DFT results

* O in place of one Ru atom 4.2 Å below the Ru(0001) surface, O relaxes off the site: r2SCAN+rVV10 on rescaled rev-vdW-DF2 geometries (remark: the same calculation in rev-vdW-DF2 missed its lab check on pure metals) E_f(O_Ru) referenced to H2O(g) − H2(g) and solid Ru 3.85 eV
* bromine incorporated at one Si lattice site 4.4 Å beneath the Si-terminated (111) surface of TiSi2 (C54), a < b < c setting: rev-vdW-DF2 (remark: this method missed its lab check on pure metals; the clean surface is partly reconstructed) E_f(Br_Si) vs. HBr(g) − 0.5 H2(g) and solid Si 2.03 eV
* single Mo_Rh defect on a site 2.2 Å under the stepped (211) surface of Rh: RPBE on rescaled rev-vdW-DF2 geometries (remark: the same calculation in rev-vdW-DF2 missed its lab check on pure metals) formation energy of substitutional Mo on the Rh site (referenced to the elemental solids) -1.14 eV, segregation energy ΔE_seg referenced to a like site 4.5 Å beneath the surface (negative values favour this site) -0.32 eV
* B in place of one Ru atom 1.3 Å below the Al-terminated RuAl(100) surface, B relaxes off the site: BEEF-vdW on rescaled rev-vdW-DF2 geometries (remark: the same calculation in rev-vdW-DF2 missed its lab check on pure metals) substitution energy of B for Ru (B referenced to gas-phase BH3 minus 3/2 H2, Ru to solid Ru) 1.77 eV, segregation energy ΔE_seg referenced to a like site 4.3 Å beneath the surface (negative values favour this site) 0.28 eV
* Sb in place of one Ni atom 4.0 Å below the Ni/Si-terminated NiSi(111) surface, axes b < a < c: RPBE on rescaled rev-vdW-DF2 geometries (remark: the same calculation in rev-vdW-DF2 missed its lab check on pure metals; metastable, as a structure with a displaced host atom lies over 1 eV lower) substitutional formation energy E_f (μ_Sb from gaseous SbH3 minus 3/2 H2, μ_Ni from ferromagnetic solid Ni) 3.13 eV
* Mo-doped Ir(111) (one substitutional dopant, site 4.4 Å below the surface): BEEF-vdW on rescaled rev-vdW-DF2 geometries (remark: the same calculation in rev-vdW-DF2 missed its lab check on pure metals) formation energy of substitutional Mo on the Ir site (referenced to the elemental solids) -1.22 eV
* hexagonal MoSi2(10-11) surface (Si-terminated) containing one Ru-on-Mo point defect at a depth of 1.7 Å: BEEF-vdW on rescaled rev-vdW-DF2 geometries (remark: the same calculation in rev-vdW-DF2 missed its lab check on pure metals) formation energy of substitutional Ru on the Mo site (referenced to the elemental solids) -0.10 eV, segregation energy ΔE_seg referenced to a like site 4.6 Å beneath the surface (negative values favour this site) -0.26 eV